Compound  Symmetry  System  Theory  Remark  Result
bare Cu(111) surface  -  C atom (bonded to 2 H, O and C; one of 4 alike) of intact adsorbed Si(OEt)4, at a coverage of 0.67/nm²  r²SCAN on r²SCAN+rVV10 geometries  -  Bader charge on C in the ground state 0.43 e; Bader charge of C with the core hole (hole charge included) -0.61 e; adsorbate's uptake of Bader electrons in response to core ionisation (overstates the charge transfer) 0.35; difference between the highest and lowest initial-state C 1s shifts of like atoms 0.36 eV
hydroxylated hexagonal La2O3(0001), with 10.0 OH per nm²  -  surface O atom (bonded to O and 5 La; 3.4 Å below the adsorbate-free surface's top heavy atom) beside reacted Cl2 (split into 2 × Cl (on La)), coverage 0.83 per nm²  r²SCAN ΔSCF on r²SCAN+rVV10 geometries  its lab check passed, but had no case like this; one of several forms of this termination; the surface is metastable, as it has a lower form; other products may be lower; a little less sure, as it converged slowly  BE(O 1s) relative to E_vac of the surface prior to adsorption (single-line experimental calibration) 534.95 eV
m-HfO2  -  iron at an interstitial site (Fe_i), spin-polarized, total moment 2 μB at charge state 0 and 1 μB at charge state -1  HISS  such barriers missed their lab check, and real ones can be far lower  classical thermal barrier for electron capture from the 1D configuration-coordinate model, starting charge state 0 0.03 eV; Marcus electron-capture barrier, q = 0 0.02 eV
post-reactive complex in the gas-phase abstraction reaction of WOCl4 with GeH3 to give WOCl3 and GeH3Cl  -  multiplicity = 2  ωB97X-D3(BJ)  -  S − S(separated reactants) at 298 K and 1 bar -134.5 J/(mol K); sum of Hirshfeld charges on the atoms of the first reactant -0.28 e; net unpaired spin population on the atoms from the first reactant 0.99
diamond cubic Si  -  complex of a substitutional tellurium atom and a substitutional sulfur atom (Te_Si–S_Si), charge +1, spin 1/2, about Cs symmetry, nucleus: Si with 1 S at 2.29 Å and 3 Si at 2.33 to 2.36 Å, 3.97 Å from the atom with the most spin  HSE  probably depends on the cell's size; sensitive to the k-mesh; the isotropic part lacks core polarization  weakest principal silicon-29 hyperfine coupling -12.1 MHz; ²⁹Si A-tensor principal component of second-largest magnitude -12.4 MHz; largest-magnitude principal value of the ²⁹Si hyperfine tensor -34.4 MHz
zircon (O4SiZr)  -  Va_O-mediated S_O diffusion, path: the lowest for long-range travel, charge +2  r²SCAN  not checked against measurements  lowest principal value of the elastic dipole difference, saddle point minus orientation-averaged ground state (positive = expansive) -9.4 eV; intermediate principal value of the saddle-point elastic dipole tensor relative to the orientation-averaged ground state (positive = expansive) 12.2 eV; largest eigenvalue of ΔPij = Pij(saddle) − ⟨Pij(ground state)⟩ averaged over orientations (positive for lattice expansion) 19.3 eV
α-Al2O3  R-3c  Rh on Al's site, charge -2, spin 1, about C3 symmetry, nucleus: Al with 6 O at 1.78 to 2.00 Å, 3.59 Å from the atom with the most spin, mean of 3 alike  PBEsol on HSE06 geometries  -  quadrupole coupling constant CQ(²⁷Al) -6.27 MHz; spin-up minus spin-down electron count in the atom's Voronoi cell 0.002 electrons
V_N near the Al2SiO5/GaN(0001) interface  -  interface 2: N-polar GaN(000-1) against Al2SiO5, site 3.5 Å into GaN with 4 Ga neighbours  HSE  one site in one model; shallow levels aren't counted  q(EF = E_VBM), GaN 3 e; favored charge state under n-type-limit conditions, EF = EC of GaN 1 e